Computed values

Within DFT-HSE06, Au at the Ni position in L12 Ni3Ge (Au doping level: 8.33%) is found to have a density of states N(E) averaged over approximately E_F ± 0.4 eV of 0.244 states/eV per atom. Within DFT-r2SCAN, Mg2Au4AgZn [P4/mmm] is found to have a density of states N(E) averaged over approximately E_F ± 0.4 eV of 0.261 states/eV per atom. Within DFT-r2SCAN, Si at the Al position (site 1 of 4) in SrLa3Al8 [P3m1, No. 156] (1 out of 24) is found to have a density of states N(E) averaged over approximately E_F ± 0.4 eV of 0.552 states/eV per atom. Within r²SCAN+SOC, Pd at the Au position in Y5Rh2Au [Fmmm, No. 69] (1 out of 4) is found to have a density of states N(E) averaged over approximately E_F ± 0.4 eV of 0.808 states/eV per atom.